Relaxed structures from a DFT study of La on In's site in InAl3As4 (P-43m)

They can include metastable forms and reference structures, such as a clean host or a free molecule. Learned potentials proposed many of the starting structures, and made any amorphous part.

A periodic cell (Al18As24In5La, charge +1, net moment 1 μB), relaxed in HSE06:
48
Lattice="-5.7807 -5.7807 5.7807 -5.7807 5.7807 5.7807 -5.7807 0 -11.5614" pbc="T T T"
As -10.069 -1.548 -7.263
As -7.321 1.478 -7.313
La -11.569 -5.256 -5.757
Al -8.566 -2.857 -5.797
In -5.78 0.006 -5.84
Al -8.694 2.89 -5.802
As -7.233 -1.478 -4.272
As -10.053 1.495 -4.293
As -13.03 4.261 -4.305
As -9.742 -4.07 -3.963
Al -2.979 -0.074 -3.015
Al -14.438 -0.067 -2.883
Al -8.667 0.005 -2.917
Al -11.558 2.873 -2.91
Al -5.781 2.875 -2.917
Al -11.577 -2.848 -2.807
As -7.233 -4.268 -1.458
As -10.042 -1.465 -1.485
As -4.263 -1.525 -1.505
As -13.047 1.467 -1.518
As -7.286 1.502 -1.532
As -10.057 4.242 -1.502
In -5.764 0.018 -0.054
Al -8.66 -2.884 -0.01
In -11.552 0.014 0.035
Al -8.661 2.865 -0.009
As -10.091 -4.269 1.433
As -13.059 -1.526 1.483
As -7.277 -1.465 1.464
As -10.036 1.504 1.513
As -4.273 1.473 1.502
As -7.268 4.245 1.481
Al -5.746 -2.853 2.79
Al -2.894 -0.071 2.868
Al -8.653 0.004 2.894
Al -11.542 2.878 2.893
Al -5.766 2.884 2.896
Al -14.342 -0.079 2.994
As -7.564 -4.084 3.954
As -10.09 -1.479 4.247
As -7.269 1.496 4.272
As -4.313 4.286 4.301
Al -8.755 -2.859 5.768
In -11.544 0.001 5.812
In -5.774 0 5.772
Al -8.639 2.88 5.78
As -7.26 -1.551 7.246
As -10.01 1.474 7.289

A periodic cell (Al18As24In5La), relaxed in HSE06:
48
Lattice="-5.7807 -5.7807 5.7807 -5.7807 5.7807 5.7807 -5.7807 0 -11.5614" pbc="T T T"
As -10.068 -1.508 -7.269
As -7.256 1.479 -7.321
Al -8.611 -2.836 -5.767
In -5.746 0.01 -5.821
Al -8.632 2.853 -5.804
As -7.23 -1.453 -4.28
As -10.048 1.511 -4.286
As -13.162 4.141 -4.174
As -9.893 -4.117 -4.125
Al -5.766 -2.875 -2.891
Al -11.539 -2.834 -2.855
Al -14.411 -0.022 -2.916
Al -8.66 0.016 -2.902
Al -2.925 0.019 -2.949
Al -11.56 2.848 -2.857
As -7.254 -4.248 -1.476
As -4.247 -1.505 -1.518
As -10.048 -1.448 -1.478
As -13.064 1.477 -1.47
As -7.28 1.525 -1.527
As -10.036 4.269 -1.521
In -5.767 0.014 -0.063
Al -8.663 -2.86 -0.007
In -11.553 0.012 0.042
Al -8.662 2.892 -0.007
As -10.072 -4.248 1.46
As -13.075 -1.502 1.498
As -7.274 -1.443 1.457
As -10.046 1.525 1.511
As -4.259 1.478 1.454
As -7.287 4.273 1.501
Al -5.788 -2.833 2.834
Al -5.766 2.851 2.84
Al -11.563 -2.875 2.873
Al -14.399 0.019 2.93
Al -8.663 0.016 2.884
Al -2.915 -0.024 2.899
As -7.428 -4.119 4.107
As -4.168 4.148 4.159
As -10.091 -1.457 4.26
As -7.276 1.511 4.268
Al -8.711 -2.838 5.749
La -5.779 -5.71 5.776
In -11.575 0.009 5.797
In -5.771 0.016 5.77
Al -8.694 2.849 5.787
As -7.256 -1.506 7.249
As -10.071 1.478 7.303

A periodic cell (Al18As24In5La, charge -1, net moment 1 μB), relaxed in HSE06 with forces of up to 0.12 eV/Å left:
48
Lattice="-5.7807 -5.7807 5.7807 -5.7807 5.7807 5.7807 -5.7807 0 -11.5614" pbc="T T T"
As -10.068 -1.493 -7.268
As -7.254 1.481 -7.318
Al -8.644 -2.867 -5.78
In -5.742 0.009 -5.814
Al -8.641 2.849 -5.811
As -7.251 -1.463 -4.299
As -10.041 1.516 -4.276
As -13.18 4.142 -4.156
As -9.895 -4.148 -4.128
Al -2.935 0.012 -2.959
Al -11.549 -2.861 -2.888
Al -5.772 -2.851 -2.896
Al -14.419 0.006 -2.909
Al -8.653 0.009 -2.899
Al -11.568 2.839 -2.862
As -7.253 -4.233 -1.476
As -10.06 -1.458 -1.498
As -4.242 -1.507 -1.516
As -13.059 1.471 -1.464
As -7.279 1.542 -1.536
As -10.04 4.268 -1.532
In -5.775 0.012 -0.068
Al -8.659 -2.83 -0.009
In -11.54 0.006 0.047
Al -8.663 2.91 -0.011
As -10.066 -4.232 1.455
As -13.079 -1.506 1.497
As -7.256 -1.455 1.475
As -10.041 1.54 1.515
As -4.264 1.482 1.45
As -7.287 4.271 1.507
Al -11.552 -2.851 2.872
Al -5.775 -2.862 2.869
Al -14.384 0.013 2.941
Al -8.665 0.007 2.875
Al -2.912 0.008 2.893
Al -5.759 2.853 2.85
As -7.424 -4.149 4.111
As -10.068 -1.466 4.272
As -7.287 1.519 4.259
La -5.794 -5.729 5.793
Al -8.677 -2.862 5.758
In -11.577 0.001 5.787
In -5.772 0.038 5.768
Al -8.691 2.843 5.794
As -7.255 -1.49 7.249
As -10.078 1.475 7.299
As -9.943 -1.613 9.937

A periodic cell (Al18As24In5La, charge +1, net moment 1 μB), relaxed in HSE06 with forces of up to 0.18 eV/Å left:
48
Lattice="-5.7807 -5.7807 5.7807 -5.7807 5.7807 5.7807 -5.7807 0 -11.5614" pbc="T T T"
As -7.298 1.464 -7.324
Al -8.563 -2.794 -5.848
In -5.749 0.023 -5.825
Al -8.686 2.863 -5.826
La -11.371 -5.508 -5.589
As -7.237 -1.454 -4.276
As -10.065 1.499 -4.302
As -9.68 -3.908 -3.906
Al -2.925 -0.019 -2.955
Al -8.669 0.028 -2.914
Al -11.584 2.855 -2.91
Al -5.789 2.885 -2.916
Al -11.625 -2.79 -2.809
As -7.246 -4.248 -1.473
As -10.04 -1.454 -1.487
As -4.264 -1.514 -1.528
As -13.073 1.458 -1.516
As -7.285 1.514 -1.529
As -10.075 4.253 -1.528
In -5.777 -0.003 -0.056
Al -8.666 -2.872 0.001
In -11.564 0.018 0.033
Al -8.675 2.876 -0.025
As -10.067 -4.261 1.467
As -13.081 -1.523 1.466
As -7.281 -1.471 1.47
As -10.049 1.513 1.501
As -4.281 1.478 1.462
As -7.303 4.256 1.476
Al -5.805 -2.884 2.831
Al -5.802 2.85 2.838
Al -8.674 -0.005 2.876
Al -2.926 -0.043 2.857
Al -11.543 2.896 2.879
Al -14.353 -0.062 2.977
As -7.382 -4.231 4.147
As -10.084 -1.493 4.243
As -7.296 1.492 4.25
As -4.274 4.201 4.201
As -4.31 -1.522 4.268
Al -8.716 -2.893 5.727
In -11.558 -0.027 5.791
In -5.789 0.011 5.756
Al -8.694 2.851 5.753
As -7.288 -1.521 7.225
As -10.066 1.481 7.277
As -7.342 4.192 7.291
Al -8.679 -0.044 8.635

A periodic cell (Al18As24In5La, charge +2), relaxed in HSE06:
48
Lattice="-5.7807 -5.7807 5.7807 -5.7807 5.7807 5.7807 -5.7807 0 -11.5614" pbc="T T T"
As -7.364 1.467 -7.282
As -10.074 -1.582 -7.243
La -11.575 -5.048 -5.763
Al -8.547 -2.887 -5.801
In -5.801 -0.013 -5.833
Al -8.742 2.911 -5.797
As -12.973 4.336 -4.356
As -7.25 -1.503 -4.25
As -10.071 1.49 -4.292
As -9.714 -4.083 -3.894
Al -3.002 -0.128 -3.041
Al -14.457 -0.1 -2.872
Al -8.683 0.003 -2.926
Al -5.795 2.849 -2.909
Al -11.572 2.889 -2.934
Al -11.62 -2.869 -2.774
As -10.039 -1.488 -1.499
As -4.27 -1.542 -1.496
As -13.046 1.449 -1.543
As -7.294 1.473 -1.516
As -10.076 4.218 -1.481
As -7.232 -4.272 -1.45
Al -8.668 -2.899 -0.006
In -11.566 -0.005 0.032
In -5.766 -0.005 -0.037
Al -8.667 2.839 -0.003
As -10.108 -4.276 1.429
As -13.067 -1.545 1.488
As -7.298 -1.497 1.498
As -10.043 1.476 1.51
As -4.292 1.452 1.542
As -7.263 4.222 1.474
Al -5.711 -2.876 2.773
Al -2.886 -0.103 2.868
Al -8.654 0.003 2.916
Al -11.54 2.856 2.896
Al -5.768 2.898 2.932
Al -14.334 -0.137 3.03
As -7.614 -4.086 3.897
As -10.089 -1.504 4.237
As -7.267 1.49 4.283
As -4.376 4.353 4.357
Al -8.792 -2.884 5.792
In -11.54 -0.018 5.815
In -5.781 -0.014 5.778
Al -8.604 2.903 5.787
As -7.264 -1.587 7.24
As -9.981 1.461 7.269

A periodic cell (Al18As24In5La, charge -2, net moment 2 μB), relaxed in HSE06 with forces of up to 0.12 eV/Å left:
48
Lattice="-5.7807 -5.7807 5.7807 -5.7807 5.7807 5.7807 -5.7807 0 -11.5614" pbc="T T T"
As -10.042 -1.562 -7.287
As -7.32 1.426 -7.299
In -5.753 -0.005 -5.841
Al -8.678 2.787 -5.761
Al -8.6 -2.822 -5.608
As -12.827 4.496 -4.503
As -7.207 -1.423 -4.196
As -10.101 1.491 -4.23
As -9.954 -4.206 -4.013
Al -11.674 2.957 -2.97
Al -14.402 -0.17 -2.922
Al -2.963 -0.013 -2.915
Al -5.82 2.888 -2.904
Al -11.579 -2.901 -2.811
Al -5.78 -2.912 -2.825
Al -8.721 0.004 -2.849
As -4.248 -1.555 -1.477
As -13.127 1.52 -1.506
As -7.313 1.513 -1.503
As -10.071 4.201 -1.505
As -7.274 -4.286 -1.432
As -10.102 -1.472 -1.441
La -16.426 0.897 -0.9
In -5.762 0.005 -0.068
Al -8.711 -2.895 0.008
In -11.61 0.05 0.023
Al -8.684 2.875 0.031
As -7.347 -1.413 1.44
As -10.104 -4.28 1.478
As -13.107 -1.508 1.497
As -4.289 1.428 1.501
As -10.08 1.506 1.541
As -7.286 4.262 1.524
Al -5.928 -2.815 2.824
Al -2.822 -0.128 2.795
Al -8.721 -0.002 2.94
Al -5.812 2.782 2.883
Al -14.436 -0.022 2.987
As -7.52 -4.192 4.165
As -4.231 3.999 4.221
As -10.136 -1.495 4.29
As -7.341 1.487 4.319
In -5.746 -0.003 5.742
Al -8.757 -2.902 5.775
In -11.538 0.037 5.854
Al -8.579 2.963 5.905
As -7.228 -1.57 7.215
As -10.031 1.521 7.368

A periodic cell (Al18As24In5La, charge -2), relaxed in HSE06:
48
Lattice="-5.7807 -5.7807 5.7807 -5.7807 5.7807 5.7807 -5.7807 0 -11.5614" pbc="T T T"
As -10.021 -1.56 -7.308
As -7.312 1.445 -7.309
La -10.7 -4.842 -6.613
In -5.757 0.006 -5.852
Al -8.658 2.821 -5.765
Al -8.61 -2.827 -5.606
As -12.819 4.501 -4.513
As -10.117 1.508 -4.259
As -7.218 -1.421 -4.21
As -9.929 -4.22 -3.973
Al -14.364 -0.208 -2.963
Al -11.681 2.969 -2.962
Al -8.725 0.03 -2.874
Al -2.985 -0.038 -2.902
Al -5.806 2.862 -2.901
Al -11.554 -2.884 -2.795
As -4.279 -1.585 -1.469
As -13.136 1.489 -1.498
As -7.307 1.506 -1.505
As -10.084 4.169 -1.48
As -7.283 -4.293 -1.423
As -10.088 -1.453 -1.444
In -5.757 0.014 -0.061
Al -8.719 -2.91 0.008
In -11.602 0.049 0.034
Al -8.681 2.84 0.037
As -7.343 -1.417 1.443
As -10.102 -4.295 1.474
As -13.091 -1.513 1.512
As -4.281 1.446 1.494
As -10.084 1.506 1.549
As -7.297 4.263 1.515
Al -5.936 -2.81 2.836
Al -2.807 -0.128 2.78
Al -8.704 0.017 2.942
Al -5.812 2.814 2.863
Al -14.441 -0.055 3.019
Al -11.585 2.845 2.951
As -7.551 -4.205 4.156
As -4.227 4.071 4.213
As -10.132 -1.481 4.28
As -7.319 1.501 4.329
In -5.729 -0.023 5.719
Al -8.769 -2.88 5.76
In -11.544 0.035 5.845
Al -8.592 2.973 5.908
As -7.201 -1.585 7.194
As -10.046 1.491 7.381

A periodic cell (Al18As24In5La, charge -4), relaxed in HSE06:
48
Lattice="-5.7807 -5.7807 5.7807 -5.7807 5.7807 5.7807 -5.7807 0 -11.5614" pbc="T T T"
As -7.348 1.506 -7.262
Al -8.747 -2.919 -5.926
In -11.54 -0.022 -5.771
In -5.745 0.033 -5.821
Al -8.733 2.942 -5.79
La -11.082 -5.219 -5.262
As -7.268 -1.483 -4.385
As -10.042 1.501 -4.274
As -9.449 -3.615 -3.655
Al -11.567 2.926 -2.958
Al -11.711 -2.902 -2.943
Al -5.87 -2.893 -2.89
Al -8.695 -0.074 -2.924
Al -2.885 -0.025 -2.922
Al -5.737 2.843 -2.91
Al -14.513 0 -2.821
As -10.151 -1.481 -1.486
As -4.299 -1.534 -1.527
As -13.024 1.509 -1.542
As -7.304 1.478 -1.529
As -10.059 4.19 -1.456
Al -8.672 -2.895 -0.08
In -11.573 0.033 0.047
In -5.769 0.012 -0.02
Al -8.675 2.838 0.037
As -10 -4.287 1.469
As -13.013 -1.574 1.502
As -7.303 -1.501 1.46
As -4.252 1.514 1.467
As -7.262 4.228 1.501
As -10.072 1.512 1.577
Al -14.574 -0.168 2.774
Al -2.833 -0.007 2.804
Al -5.844 -2.918 2.899
Al -8.684 -0.022 2.897
Al -5.744 2.868 2.905
As -7.276 -4.374 4.247
As -4.302 -1.449 4.171
As -10.049 -1.539 4.287
As -13.095 1.388 4.251
As -7.288 1.489 4.276
As -4.366 4.307 4.31
Al -8.603 -2.947 5.729
In -11.55 0.001 5.788
Al -8.679 2.875 5.797
As -7.263 4.28 7.193
As -7.369 -1.44 7.264
As -10.081 1.509 7.311

A periodic cell (Al18As24In5La, charge -3, net moment 1 μB), relaxed in HSE06 with forces of up to 0.10 eV/Å left:
48
Lattice="-5.7807 -5.7807 5.7807 -5.7807 5.7807 5.7807 -5.7807 0 -11.5614" pbc="T T T"
As -7.299 1.517 -7.356
In -5.744 0.052 -5.852
Al -8.728 -2.835 -5.848
Al -8.702 2.923 -5.839
La -11.139 -5.379 -5.24
As -7.253 -1.439 -4.363
As -10.056 1.516 -4.292
As -9.485 -3.735 -3.679
Al -5.857 -2.886 -2.898
Al -11.623 -2.774 -2.907
Al -8.679 -0.015 -2.925
Al -2.883 -0.02 -2.924
Al -5.723 2.84 -2.913
Al -11.609 2.888 -2.918
As -4.306 -1.518 -1.535
As -10.095 -1.427 -1.462
As -13.098 1.499 -1.49
As -7.287 1.496 -1.527
As -10.071 4.188 -1.474
Al -8.656 -2.9 -0.071
In -5.775 0.011 -0.018
Al -8.673 2.846 0.019
In -11.583 0.043 0.051
As -10 -4.29 1.458
As -13.005 -1.597 1.486
As -7.299 -1.501 1.468
As -4.265 1.519 1.468
As -7.274 4.242 1.486
As -10.071 1.523 1.559
Al -2.896 -0.021 2.826
Al -5.855 -2.931 2.902
Al -14.465 -0.186 2.851
Al -8.685 -0.014 2.881
Al -5.769 2.881 2.884
As -4.327 -1.472 4.209
As -7.26 -4.402 4.269
As -10.037 -1.533 4.273
As -13.059 1.4 4.266
As -7.303 1.506 4.259
As -4.354 4.297 4.284
Al -8.611 -2.953 5.717
In -11.534 -0.015 5.791
In -5.788 0.005 5.773
Al -8.712 2.873 5.772
As -7.332 4.234 7.244
As -7.351 -1.456 7.254
As -10.085 1.507 7.306
Al -8.732 -0.011 8.707

A periodic cell (Al18As24In5La, charge +1, net moment 1 μB), relaxed in DD-RSH-CAM:
48
Lattice="-5.7807 -5.7807 5.7807 -5.7807 5.7807 5.7807 -5.7807 0 -11.5614" pbc="T T T"
As -10.067 -1.549 -7.265
As -7.326 1.48 -7.314
La -11.571 -5.245 -5.756
Al -8.567 -2.86 -5.799
In -5.782 0.007 -5.841
Al -8.696 2.892 -5.802
As -7.235 -1.481 -4.271
As -10.051 1.497 -4.292
As -13.026 4.263 -4.309
As -9.738 -4.068 -3.959
Al -2.979 -0.077 -3.015
Al -14.44 -0.068 -2.881
Al -8.667 0.004 -2.918
Al -11.557 2.874 -2.911
Al -5.781 2.874 -2.917
Al -11.579 -2.85 -2.809
As -7.235 -4.267 -1.459
As -10.041 -1.468 -1.488
As -4.262 -1.528 -1.506
As -13.048 1.469 -1.521
As -7.288 1.503 -1.534
As -10.056 4.24 -1.503
In -5.764 0.019 -0.053
Al -8.66 -2.884 -0.01
In -11.551 0.015 0.034
Al -8.661 2.864 -0.01
As -10.089 -4.269 1.434
As -13.06 -1.528 1.484
As -7.278 -1.468 1.467
As -10.034 1.505 1.516
As -4.271 1.476 1.506
As -7.269 4.242 1.482
Al -5.743 -2.855 2.791
Al -2.893 -0.072 2.866
Al -8.653 0.003 2.895
Al -11.543 2.877 2.894
Al -5.767 2.886 2.897
Al -14.342 -0.083 2.994
As -7.568 -4.082 3.948
As -10.087 -1.482 4.245
As -7.271 1.498 4.27
As -4.319 4.291 4.306
Al -8.754 -2.861 5.769
In -11.543 0.001 5.813
In -5.774 0.001 5.772
Al -8.638 2.881 5.779
As -7.262 -1.552 7.248
As -10.005 1.475 7.29

A periodic cell (Al18As24In5La), relaxed in DD-RSH-CAM:
48
Lattice="-5.7807 -5.7807 5.7807 -5.7807 5.7807 5.7807 -5.7807 0 -11.5614" pbc="T T T"
As -10.065 -1.509 -7.271
As -7.259 1.481 -7.322
Al -8.611 -2.837 -5.769
In -5.746 0.01 -5.821
Al -8.633 2.853 -5.803
As -7.232 -1.455 -4.279
As -10.046 1.512 -4.285
As -13.16 4.141 -4.175
As -9.893 -4.116 -4.125
Al -5.766 -2.876 -2.892
Al -11.541 -2.834 -2.855
Al -14.412 -0.02 -2.914
Al -8.661 0.015 -2.903
Al -2.925 0.017 -2.948
Al -11.558 2.848 -2.858
As -7.257 -4.247 -1.478
As -10.047 -1.45 -1.48
As -4.246 -1.508 -1.52
As -13.064 1.479 -1.472
As -7.282 1.526 -1.529
As -10.034 4.267 -1.523
In -5.766 0.014 -0.064
Al -8.663 -2.86 -0.007
In -11.553 0.012 0.042
Al -8.662 2.891 -0.007
As -10.07 -4.247 1.462
As -13.077 -1.504 1.5
As -7.276 -1.445 1.458
As -10.044 1.526 1.512
As -4.258 1.48 1.456
As -7.288 4.271 1.502
Al -5.785 -2.833 2.834
Al -5.767 2.852 2.84
Al -11.562 -2.875 2.873
Al -14.4 0.017 2.93
Al -8.663 0.015 2.884
Al -2.914 -0.023 2.897
As -7.428 -4.118 4.106
As -4.17 4.149 4.161
As -10.089 -1.459 4.258
As -7.277 1.512 4.266
La -5.779 -5.706 5.777
Al -8.71 -2.838 5.751
In -11.574 0.009 5.797
In -5.77 0.016 5.77
Al -8.693 2.849 5.786
As -7.259 -1.506 7.252
As -10.069 1.479 7.303

A periodic cell (Al18As24In5La, charge -1, net moment 1 μB), relaxed in DD-RSH-CAM:
48
Lattice="-5.7807 -5.7807 5.7807 -5.7807 5.7807 5.7807 -5.7807 0 -11.5614" pbc="T T T"
As -10.068 -1.498 -7.269
As -7.257 1.483 -7.32
La -11.574 -5.734 -5.763
Al -8.64 -2.863 -5.781
In -5.745 0.01 -5.814
Al -8.638 2.85 -5.807
As -7.248 -1.462 -4.294
As -10.042 1.517 -4.278
As -9.887 -4.139 -4.121
As -13.19 4.13 -4.147
Al -2.938 0.011 -2.963
Al -11.547 -2.857 -2.883
Al -5.769 -2.853 -2.898
Al -14.416 0.004 -2.911
Al -8.653 0.011 -2.9
Al -11.563 2.838 -2.858
As -7.25 -4.233 -1.477
As -10.053 -1.457 -1.496
As -4.244 -1.505 -1.518
As -13.062 1.473 -1.467
As -7.278 1.537 -1.532
As -10.039 4.27 -1.528
In -5.774 0.012 -0.063
Al -8.658 -2.833 -0.01
In -11.541 0.006 0.043
Al -8.663 2.908 -0.011
As -10.069 -4.231 1.455
As -13.076 -1.503 1.498
As -7.262 -1.453 1.473
As -10.042 1.536 1.511
As -4.26 1.485 1.454
As -7.287 4.273 1.503
Al -5.762 2.854 2.847
Al -11.555 -2.854 2.873
Al -5.775 -2.858 2.862
Al -14.383 0.011 2.943
Al -8.665 0.01 2.877
Al -2.915 0.006 2.896
As -7.431 -4.14 4.103
As -10.071 -1.466 4.266
As -7.285 1.52 4.26
Al -8.682 -2.858 5.758
In -11.575 0.001 5.786
In -5.772 0.035 5.768
Al -8.696 2.842 5.789
As -7.255 -1.495 7.249
As -10.075 1.475 7.302
As -9.937 -1.62 9.931

A periodic cell (Al18As24In5La, charge +1, net moment 1 μB), relaxed in DD-RSH-CAM with forces of up to 0.17 eV/Å left:
48
Lattice="-5.7807 -5.7807 5.7807 -5.7807 5.7807 5.7807 -5.7807 0 -11.5614" pbc="T T T"
As -7.301 1.464 -7.323
Al -8.566 -2.797 -5.85
In -5.75 0.024 -5.824
Al -8.689 2.865 -5.826
La -11.37 -5.501 -5.583
As -7.24 -1.457 -4.277
As -10.064 1.499 -4.301
As -9.677 -3.907 -3.905
Al -2.924 -0.022 -2.953
Al -8.67 0.026 -2.914
Al -11.582 2.856 -2.911
Al -5.789 2.885 -2.916
Al -11.627 -2.794 -2.812
As -7.249 -4.248 -1.477
As -10.041 -1.457 -1.491
As -4.265 -1.516 -1.528
As -13.072 1.458 -1.518
As -7.286 1.514 -1.53
As -10.076 4.252 -1.527
In -5.777 -0.003 -0.055
Al -8.666 -2.871 0
In -11.563 0.017 0.032
Al -8.676 2.876 -0.025
As -10.064 -4.26 1.469
As -13.081 -1.525 1.465
As -7.282 -1.473 1.472
As -10.047 1.513 1.502
As -4.281 1.48 1.464
As -7.303 4.255 1.476
Al -5.802 -2.885 2.833
Al -5.803 2.852 2.84
Al -8.674 -0.006 2.876
Al -2.924 -0.042 2.854
Al -11.544 2.895 2.878
Al -14.356 -0.065 2.973
As -7.378 -4.235 4.15
As -10.082 -1.495 4.243
As -7.296 1.492 4.249
As -4.281 4.207 4.207
As -4.308 -1.52 4.266
Al -8.713 -2.895 5.728
In -11.558 -0.026 5.79
In -5.789 0.012 5.756
Al -8.692 2.853 5.751
As -7.29 -1.52 7.227
As -10.064 1.483 7.277
As -7.337 4.196 7.286
Al -8.681 -0.043 8.638

A periodic cell (Al18As24In5La, charge +2), relaxed in DD-RSH-CAM:
48
Lattice="-5.7807 -5.7807 5.7807 -5.7807 5.7807 5.7807 -5.7807 0 -11.5614" pbc="T T T"
As -7.37 1.47 -7.284
As -10.072 -1.584 -7.245
La -11.576 -5.029 -5.762
Al -8.549 -2.891 -5.802
In -5.805 -0.013 -5.833
Al -8.745 2.914 -5.797
As -12.967 4.341 -4.362
As -10.07 1.493 -4.291
As -7.253 -1.507 -4.248
As -9.708 -4.084 -3.887
Al -3.004 -0.132 -3.043
Al -14.458 -0.101 -2.871
Al -8.684 0.003 -2.927
Al -5.795 2.848 -2.909
Al -11.572 2.891 -2.935
Al -11.621 -2.872 -2.775
As -7.233 -4.272 -1.451
As -10.037 -1.491 -1.503
As -4.269 -1.544 -1.496
As -13.048 1.451 -1.548
As -7.297 1.473 -1.518
As -10.076 4.216 -1.481
Al -8.668 -2.9 -0.006
In -11.565 -0.005 0.03
In -5.767 -0.005 -0.035
Al -8.667 2.838 -0.003
As -10.107 -4.276 1.43
As -13.068 -1.548 1.489
As -7.3 -1.501 1.502
As -10.041 1.477 1.512
As -4.291 1.455 1.547
As -7.264 4.22 1.474
Al -5.708 -2.879 2.775
Al -2.885 -0.105 2.867
Al -8.654 0.002 2.917
Al -11.54 2.854 2.896
Al -5.768 2.901 2.933
Al -14.332 -0.142 3.033
As -7.619 -4.085 3.89
As -10.087 -1.507 4.235
As -7.269 1.492 4.281
As -4.382 4.36 4.363
Al -8.791 -2.887 5.791
In -11.538 -0.017 5.815
In -5.781 -0.013 5.778
Al -8.601 2.906 5.787
As -7.267 -1.59 7.241
As -9.975 1.464 7.271

A periodic cell (Al18As24In5La, charge -2, net moment 2 μB), relaxed in DD-RSH-CAM:
48
Lattice="-5.7807 -5.7807 5.7807 -5.7807 5.7807 5.7807 -5.7807 0 -11.5614" pbc="T T T"
As -10.039 -1.568 -7.289
As -7.325 1.425 -7.3
In -5.751 -0.004 -5.843
Al -8.679 2.79 -5.761
Al -8.598 -2.82 -5.603
As -12.811 4.513 -4.519
As -7.204 -1.42 -4.193
As -10.102 1.493 -4.23
As -9.958 -4.211 -4.015
Al -11.682 2.959 -2.978
Al -14.398 -0.176 -2.926
Al -2.963 -0.017 -2.913
Al -5.819 2.888 -2.904
Al -11.582 -2.904 -2.81
Al -5.778 -2.912 -2.823
Al -8.722 0.004 -2.848
As -4.243 -1.56 -1.471
As -13.135 1.521 -1.509
As -7.314 1.514 -1.504
As -10.076 4.195 -1.509
As -7.275 -4.287 -1.434
As -10.103 -1.473 -1.444
La -16.436 0.895 -0.888
In -5.761 0.006 -0.071
Al -8.712 -2.895 0.006
In -11.612 0.05 0.022
Al -8.685 2.876 0.03
As -7.349 -1.41 1.437
As -10.101 -4.28 1.48
As -13.108 -1.508 1.497
As -4.288 1.426 1.505
As -10.079 1.507 1.54
As -7.286 4.262 1.523
Al -5.932 -2.813 2.823
Al -2.817 -0.133 2.791
Al -8.722 -0.001 2.941
Al -5.813 2.785 2.884
Al -14.437 -0.027 2.987
As -7.516 -4.198 4.169
As -4.24 4.011 4.228
As -10.134 -1.497 4.291
As -7.341 1.49 4.321
In -5.744 -0.002 5.74
Al -8.757 -2.906 5.777
In -11.536 0.037 5.854
Al -8.571 2.965 5.913
As -7.224 -1.574 7.21
As -10.029 1.522 7.376

A periodic cell (Al18As24In5La, charge -2), relaxed in DD-RSH-CAM:
48
Lattice="-5.7807 -5.7807 5.7807 -5.7807 5.7807 5.7807 -5.7807 0 -11.5614" pbc="T T T"
As -10.018 -1.567 -7.31
As -7.317 1.447 -7.31
La -10.709 -4.854 -6.606
In -5.755 0.007 -5.854
Al -8.659 2.82 -5.762
Al -8.608 -2.828 -5.604
As -12.809 4.516 -4.523
As -10.115 1.508 -4.255
As -7.218 -1.422 -4.208
As -9.932 -4.221 -3.973
Al -14.368 -0.206 -2.959
Al -11.682 2.974 -2.968
Al -8.726 0.029 -2.873
Al -2.983 -0.041 -2.901
Al -5.804 2.861 -2.901
Al -11.559 -2.884 -2.795
As -4.275 -1.589 -1.471
As -13.138 1.495 -1.502
As -7.309 1.508 -1.508
As -10.083 4.164 -1.483
As -7.286 -4.293 -1.426
As -10.089 -1.455 -1.446
In -5.755 0.014 -0.064
Al -8.719 -2.91 0.007
In -11.604 0.052 0.032
Al -8.68 2.84 0.036
As -7.344 -1.418 1.444
As -10.098 -4.294 1.477
As -13.092 -1.516 1.513
As -4.28 1.447 1.498
As -7.297 4.261 1.516
As -10.082 1.508 1.551
Al -5.937 -2.813 2.835
Al -2.805 -0.129 2.777
Al -8.706 0.016 2.942
Al -5.814 2.812 2.864
Al -14.442 -0.058 3.017
Al -11.585 2.844 2.952
As -7.552 -4.206 4.159
As -4.229 4.069 4.215
As -10.131 -1.484 4.281
As -7.324 1.502 4.327
In -5.728 -0.022 5.717
Al -8.77 -2.879 5.765
In -11.542 0.039 5.847
Al -8.585 2.978 5.909
As -7.204 -1.582 7.197
As -10.041 1.498 7.382

A periodic cell (Al18As24In5La, charge -4, net moment 2 μB), relaxed in DD-RSH-CAM with forces of up to 0.16 eV/Å left:
48
Lattice="-5.7807 -5.7807 5.7807 -5.7807 5.7807 5.7807 -5.7807 0 -11.5614" pbc="T T T"
As -7.352 1.505 -7.269
Al -8.741 -2.913 -5.926
In -11.54 -0.024 -5.772
In -5.746 0.035 -5.824
Al -8.735 2.941 -5.797
La -11.085 -5.216 -5.262
As -7.269 -1.482 -4.381
As -10.043 1.504 -4.275
As -9.445 -3.611 -3.651
Al -11.573 2.925 -2.961
Al -11.709 -2.894 -2.934
Al -5.867 -2.893 -2.889
Al -8.695 -0.069 -2.924
Al -2.883 -0.027 -2.92
Al -5.739 2.843 -2.909
Al -14.517 -0.006 -2.822
As -10.144 -1.48 -1.484
As -4.296 -1.536 -1.526
As -13.031 1.507 -1.545
As -7.304 1.478 -1.528
As -10.062 4.188 -1.462
Al -8.672 -2.896 -0.076
In -11.577 0.035 0.046
In -5.766 0.013 -0.019
Al -8.675 2.839 0.035
As -10 -4.289 1.472
As -13.018 -1.577 1.499
As -7.303 -1.499 1.46
As -4.25 1.516 1.47
As -7.262 4.227 1.502
As -10.07 1.512 1.576
Al -14.567 -0.167 2.779
Al -2.833 -0.014 2.8
Al -5.848 -2.921 2.898
Al -8.683 -0.022 2.897
Al -5.743 2.87 2.909
As -4.303 -1.455 4.17
As -13.096 1.392 4.25
As -7.267 -4.384 4.255
As -10.049 -1.54 4.286
As -7.287 1.489 4.276
As -4.378 4.318 4.321
Al -8.603 -2.951 5.725
In -11.551 0.001 5.788
Al -8.675 2.875 5.797
As -7.253 4.289 7.181
As -7.371 -1.446 7.263
As -10.08 1.51 7.311
